Simulation summary

1. Ga1 Nb1 Zn2 [P4/mmm]: DFT-r2SCAN bare intraband plasma frequency ħω_p 4.99 eV, minimum unscreened plasma energy over polarizations 4.84 eV, lowest plasmon frequency 15.97 eV, solar absorptance at zero transmittance 52 %, daylight transmission at 10 nm thickness 27 %, energy width ΔE of the hyperbolic window 0.00 eV
2. Au4 Ba2 Ga3 In1 [P$\bar{4}$m2]: DFT-r2SCAN interband contribution to ε$_{2}$ at 0.5 eV 79, interband contribution to ε$_{2}$ at 0.75 eV 31, interband contribution to ε$_{2}$ at 1 eV 26, interband contribution to ε$_{2}$ at 1.25 eV 27, interband contribution to ε$_{2}$ at 1.5 eV 30, interband contribution to ε$_{2}$ at 2 eV 20
3. La1 Ni2 Zn1 [R$\bar{3}$m]: DFT-r2SCAN Drude plasma energy ħΩ_p 3.83 eV, Fermi velocity v$_{F}$ (rms) 4.34 ×10⁵ m/s, interconnect figure of merit ρλ 15.8 ×10⁻¹⁶ Ω m², minimum unscreened plasma frequency 2.75 eV, maximum plasma energy ħω_p 4.28 eV, resistivity–mean free path product along the best axis 13.3 ×10⁻¹⁶ Ω m²
4. Al2 Mn1 V1 [F$\bar{4}$3m]: DFT-r2SCAN interband contribution to ε$_{2}$ at 0.5 eV 0.88, interband contribution to ε$_{2}$ at 0.75 eV 3.4, interband contribution to ε$_{2}$ at 1 eV 29, interband contribution to ε$_{2}$ at 1.25 eV 26, interband contribution to ε$_{2}$ at 1.5 eV 44, interband contribution to ε$_{2}$ at 2 eV 20